Calculated properties

## TiNiSi (titanium nickel silicide) in #189, Ge$_\text{Si}$ center (next to 3 Ni and 6 Ti), sublattice concentration 1/9
r2SCAN results
substitution energy: 0.44 eV

## TiNbC in R3m, (11-20) surface, 4.6 Å film
r2SCAN results
work function: 3.25 eV

## scandium(III) sulfide, Se$_\text{S}$ center (3-fold site) in a sheet, sublattice concentration 1/21
LDA results
remark: doubtful: it includes the strain energy of another functional's geometry
substitution energy: 0.58 eV

## Pd$_{4}$AuCu intermetallic, thin film exposing the (110) face, slab thickness of about 12 Å
r2SCAN results
density of states within about 0.2 eV of the Fermi level: 1.212 states/eV per atom